formula & symmetry & system & functional & remark & strain normal to the (0001) plane [%] \\
\hline
In2ScAlN4 & R3m & -0.5% biaxial strain in the (0001) plane & PBEsol & - & 0.244 \\
LiOsO3 & R-3c & +3% biaxial strain in the (0001) plane & r2SCAN & - & -3.294 \\
trigonal tin silicide (SnSi3) & P3m1 & -1.6% equibiaxial strain in (0001) & PBE & - & 0.588 \\
hexagonal tantalum molybdenum sulfide (TaMoS4) & P-6m2 & -1% equibiaxial strain in (0001) & PBE+D3(BJ) & - & 0.269 \\
hexagonal tungsten molybdenum nitride (W4MoN5) & P-6m2 & +1% equibiaxial strain in (0001) & PBEsol & - & -0.733 \\
trigonal tungsten molybdenum nitride (WMoN2) & P-3m1 & -0.5% equibiaxial strain in (0001) & PBE & - & 0.315 \\
rhombohedral Ge2SbV & R3m & -0.8% equibiaxial strain in (0001) & PBEsol & - & 0.622 \\
rhombohedral cobalt manganese sulfide (Co3Mn2S2) & R-3m & -4.5% equibiaxial strain in (0001) & PBEsol & - & 4.197 \\
trigonal cesium gold sulfide (Cs4Au6S5) & P31m & +1.5% equibiaxial strain in (0001) & PBEsol & - & -2.075 \\
rhombohedral vanadium molybdenum oxide (V3MoO6) & R3 & +0.8% equibiaxial strain in (0001) & r2SCAN & doubtful & -0.834 \\
trigonal tin germanide (SnGe3) & P-3m1 & -0.8% equibiaxial strain in (0001) & PBEsol & - & 0.390 \\
trigonal Ga2In2SSe3 & P3m1 & -2% equibiaxial strain in (0001) & r2SCAN+D3(BJ) & - & 1.345 \\